At the RPBE on rescaled r2SCAN geometries level, the substitutional-interstitial Ti-H pair (Ti on the Mo site) in cubic Mo (Im-3m) (108-site supercell) (remark: not checked against measurements; only an order of magnitude, with no vibrational entropy) shows a log10 of the equilibrium association constant K = [XY]/([X][Y]) in dilute solution at 100 °C (pair and free-solute concentrations per host atom) of 3.5 and a log10 of the equilibrium association constant K = [XY]/([X][Y]) in dilute solution at 400 °C (pair and free-solute concentrations per host atom) of 2.3.
At the transition-state theory on optB88-vdW//r2SCAN+rVV10 level, the reaction O-H* + Ru(tmm)(CO)3 → O-Ru(CO)3(tmm·H)* (Ru(tmm)(CO)3 = tricarbonyl(trimethylenemethane)ruthenium) at a full inhibitor layer of tris(dimethylamino)(methyl)silane (bound by SiMe(NMe2)3 + H* → SiC5H15N2* + C2H7N; 1.4 per nm²), less one molecule per cell, on amorphous SiO2 with 4.1 OH per nm² (1.45 nm² cell, gas at 10 Pa) (remark: not checked against measurements; one patch of a glass that a learned potential made; the slab has a lower form; with estimated vibrations) shows an Arrhenius activation energy of the reaction from the adsorbed state at 250 °C of 0.91 eV, a log10 of the rate constant from the adsorbed state in s⁻¹ at 250 °C of 3.5, a log10(k_rev/s⁻¹) at 250 °C of -0.5 and a log10(forward TOF / s⁻¹) at 250 °C, without the back reaction of -1.5.
According to r2SCAN on HSE06 geometries, a substitutional S impurity at the N site in beta-Si₃N₄ (P6₃/m) (charge -2, spin 1/2, on the N site with 3 Si at a mean 1.74 Å, about C1 symmetry, nucleus: Si with 3 N at 1.80 to 1.87 Å, 1 S at 2.22 Å and 1 Si at 2.44 Å, 2.87 Å from the atom with the most spin) (remark: this charge is never the stable one; the isotropic part lacks core polarization) has a Si-29 contact hyperfine constant of -70.8 MHz and an anisotropic ²⁹Si hyperfine constant b (A∥ = a + 2b) of -11.1 MHz.
According to CCSD(T)//PBE0-D3(BJ), the gas-phase reaction ZnH(SMe) → Zn + MeSH (remark: not checked against measurements) has a ΔH(298 K) of reaction of 64.5 kJ mol⁻¹.
According to ωB97M-V//ωB97X-D3(BJ), the reaction AlHCl(g) → AlH(g) + Cl(g) (remark: not checked against measurements) has an energy required to break the bond at T = 0 K of 3.53 eV.
At the DFT (PBEsol) level, Si migration by the vacancy mechanism in fcc Ir (Fm-3m) (path: the lowest for long-range travel, on Ir's site, paired with a vacancy of Ir) (remark: this method missed its lab check) shows a lowest principal value of the migration dipole tensor, P_saddle − ⟨P_ground⟩ with the ground state averaged over its orientations (positive when it dilates the lattice) of 1.8 eV, a ΔP2 (ΔP1 ≤ ΔP2 ≤ ΔP3), principal values of the saddle-point elastic dipole minus the orientation-averaged ground-state dipole, positive = expansive of 1.9 eV and a max. principal value of the migration dipole tensor, transition state minus orientational average of the ground state (> 0 for expansion) of 15.5 eV.
At the HSE06 ΔSCF on r2SCAN+rVV10 geometries level, a Ga atom (bonded to 3 C, and to O of the surface) of intact adsorbed GaMe3 on bare amorphous InGaZnO4 (coverage 0.86 per nm²) (remark: its lab check passed, but had no case like this; one small patch, and a learned potential made the glass; its calibration, in a metal, may not carry over; at best metastable, as a reacted form is lower) shows a Ga 2p3/2 core-level binding energy (CLBE, from the surface's pre-adsorption vacuum level, aligned to one measured peak) of 1122.21 eV.
According to r2SCAN+rVV10, polar orthorhombic (Pca21) Hf₀.₅Zr₀.₅O₂ with Y on 6.25% of the cation sites and Ta on 6.25% of the cation sites ((001) film at +2% biaxial strain, one quasi-random Hf14Zr14Y2Ta2O64 cell, single domain, axis 1 the long one and 3 along the polarization as counted from fluorite) (remark: not checked against measurements) has a d33,eff of a clamped film along the film normal of -6.63 pm/V.
At the r2SCAN meta-GGA level, an O atom (bonded to 2 Ga and 2 Zn; 3.38 Å from the defect) at an O vacancy (charge 0; the missing O was bonded to 2 Ga and 2 Zn; nearest metals Ga at 1.6 Å, Ga at 1.7 Å, Zn at 2.6 Å, Zn at 2.8 Å and Zn at 3.3 Å) in amorphous Ga-Zn mixed oxide with a molar Ga-to-Zn ratio of 1:2 (remark: such values missed their lab check; a learned potential made the glass; includes a lasting rearrangement of the glass) shows a nuclear quadrupole coupling constant C_Q of ¹⁷O of -2.53 MHz and an EFG tensor asymmetry of 0.85.
At the r2SCAN meta-GGA level, an O atom (neighbours Ga at 1.88 Å (which has 3 O), Ga at 1.91 Å (4 O), Zn at 2.11 Å (4 O); 2.83 Å from the defect) at an O vacancy holding one H (charge 0; as H on metal; the missing O was bonded to 1 Ga and 3 Zn; nearest metals Zn at 2.0 Å, Zn at 2.0 Å, Ga at 2.0 Å, Zn at 2.1 Å and Zn at 3.6 Å) in amorphous Ga-Zn mixed oxide with a molar Ga-to-Zn ratio of 1:1 (remark: a learned potential made the glass; this form is never the stable one in HSE06) shows a s-projected atomic spin population (PAW sphere) of 0.011 electrons and a p-projected spin density integrated over the atomic PAW sphere of 0.088 electrons.
At the CCSD(T)//PBE0-D3(BJ) level, the gas-phase reaction Zr(NEt2)(OMe)3 → Zr(NHEt)(OMe)3 + C2H4 (remark: not checked against measurements) shows a ΔH(298 K) of reaction of 77.4 kJ mol⁻¹.
At the PBEsol on rescaled r2SCAN geometries level, an interstitial H atom in orthorhombic C1 Mo2 (Pbcn) (under 1 bar of H2, if no compound forms) (remark: not checked against measurements) shows a log₁₀ solubility of H (H/host atomic ratio) at 100 °C of -2.8, a log₁₀ solubility of H (H/host atomic ratio) at 400 °C of -3.2 and a log₁₀ solubility of H (H/host atomic ratio) at 800 °C of -3.3.
At the r2SCAN+rVV10 with PBEsol's Born charges and ε∞ level, SrHfO₃ (perovskite) ((001) film at -2% biaxial strain, space group P21/m, pseudocubic axes a ≤ b, single domain at 0 K and fixed strain) (remark: not checked against measurements) shows a smallest eigenvalue of the static dielectric tensor of 21.8, a middle eigenvalue of ε_static of 23.6 and a static dielectric constant κ along the highest-permittivity principal axis of 34.7.
According to harmonic transition-state theory on r2SCAN+rVV10//rev-vdW-DF2, the formation of Mo(HCl)NCl* from Mo(NH)Cl₂* on the Mo/N-terminated (001) surface of β-Mo₂N (remark: the same calculation in rev-vdW-DF2 missed its lab check on barriers; only an estimate, as no saddle converged) has a log10 of the rate constant of the forward reaction in s⁻¹ at 200 °C of -8.7, a log10 of the rate constant of the forward reaction in s⁻¹ at 300 °C of -4.8, a log10 of the rate constant of the forward reaction in s⁻¹ at 400 °C of -2.1 and a base-10 logarithm of the reverse reaction rate constant in s⁻¹ at 300 °C of 10.7.
At the detailed balance with unit sticking on RPBE//rev-vdW-DF2 level, AlH2F adsorbed on Al/Co-terminated CoAl(110) (remark: the same calculation in rev-vdW-DF2 missed its lab check on binding energies) shows a common logarithm of the desorption rate coefficient k_des in s⁻¹ at 200 °C of -14.6, a common logarithm of the desorption rate coefficient k_des in s⁻¹ at 300 °C of -9.3 and a common logarithm of the desorption rate coefficient k_des in s⁻¹ at 400 °C of -5.6.
According to scalar-relativistic r2SCAN, the Cr–Sn pair (neutral atoms, isolated) (lowest electronic state found, the interaction energy over the bare nuclei's repulsion) (remark: not checked against measurements) has a Coulomb screening function at an internuclear distance of 1.3 Å of 0.00350, a Coulomb screening function at an internuclear distance of 1.4 Å of 0.00245, a Coulomb screening function at an internuclear distance of 1.5 Å of 0.00168, a Coulomb screening function at an internuclear distance of 1.6 Å of 0.00114, a Coulomb screening function at an internuclear distance of 1.8 Å of 0.000469 and a Coulomb screening function at an internuclear distance of 2 Å of 0.000121.
At the r2SCAN meta-GGA level, an H atom (neighbours In at 1.87 Å (which has 4 O), In at 2.08 Å (5 O), In at 2.43 Å (5 O); nearest O at 2.54 and 2.55 Å) at an O vacancy holding one H (charge +1; as H on metal; the missing O was bonded to 4 In; nearest metals In at 2.1 Å, In at 2.2 Å, In at 2.2 Å, In at 2.4 Å and Zn at 3.5 Å) in amorphous In-Zn mixed oxide with a molar In-to-Zn ratio of 1:1 (remark: such values missed their lab check, which had only other elements; a learned potential made the glass) shows a NQCC C_Q for ²H of 0.038 MHz and an EFG tensor asymmetry of 0.14.
At the LAK on r2SCAN geometries level, an O atom (bonded to 1 In and 2 Ga; 2.60 Å from the defect) at an O vacancy (charge 0; the missing O was bonded to 1 In and 2 Ga; nearest metals Ga at 1.4 Å, Ga at 1.7 Å, In at 2.3 Å, Ga at 3.5 Å and Zn at 3.6 Å) in amorphous In-Ga-Zn oxide (In:Ga:Zn = 2:3:1) (remark: such values missed their lab check; a learned potential made the glass) shows a nuclear quadrupole coupling constant C_Q of ¹⁷O of 5.26 MHz.
According to optB88-vdW//rev-vdW-DF2, the reaction Al(dmap)* → Al* + dmap* on Ni(111) (dmap: 1-dimethylamino-2-propoxide) (remark: the same calculation in rev-vdW-DF2 missed its lab check; DFT didn't follow the whole path) has an activation barrier relative to the adsorbed reactant of 1.76 eV.
According to r2SCAN meta-GGA, Al at the coincidence interface of Ru(0001) with bcc Ta(110) (most stable site, one solute atom per 0.76 nm², matched at 6:5 surface cells, rotated by 19.5°, Ta strained by 0.2% and -1.8%) (remark: an idealized interface, with no sites tried inside the Ta) has a shortest Al-Ru distance from the solute of 2.61 Å, a Q_Bader(Al solute) of 2.04 e and a Voronoi cell volume of the Al solute of 13.8 Å^3.
According to r2SCAN ΔSCF, P on O's site in β-Ga2O3 (C2/m) (charge -1, on the O site with 3 Ga at 1.84 to 1.94 Å, atom: O with 4 Ga at 1.89 to 2.13 Å, 2.8 Å from the defect) (remark: such values missed their lab check) has an O 1s XPS chemical shift vs. the equivalent site in the defect-free crystal of -0.89 eV, an O 1s core-level binding energy shift relative to the average over O sites in the perfect crystal of -0.79 eV, an initial-state contribution to the O 1s core-level shift relative to the same site in the perfect crystal of -0.77 eV and a core-hole screening component of the oxygen 1s XPS chemical shift vs. the same crystallographic site in the defect-free crystal of -0.12 eV.
At the r2SCAN+rVV10 level, a free-standing (100) slab of tetragonal (P42/nmc) HfO₂ with 4 cation layers (indexed on a 3.6 × 3.6 × 5.2 Å cell, bare) (remark: not checked against measurements; the film left that phase as it relaxed, and what it became depends on the search) shows a mean cation q_Bader (cation layer 1 from the surface, two-face average) of 2.60 e and a mean cation q_Bader (cation layer 2 from the surface, two-face average) of 2.62 e.
According to ωB97X-D3(BJ), gaseous BeMe⁺ (singlet, cation of: methylberyllium) has a Hirshfeld charge on Be of 0.95 e and a Hirshfeld charge of the methyl ligand of 0.04 e.
At the ωB97M-V//PBE0-D3(BJ) level, the gas-phase reaction AsMe2(NEt2) → AsMe2 + NEt2 (remark: not checked against measurements) shows a ΔH_diss(298 K) of the bond of 230.1 kJ mol⁻¹, a ΔGr at 298 K and 1 bar of 173 kJ mol⁻¹, a ΔGr at 500 K and 1 bar of 133 kJ mol⁻¹ and a ΔGr at 700 K and 1 bar of 95 kJ mol⁻¹.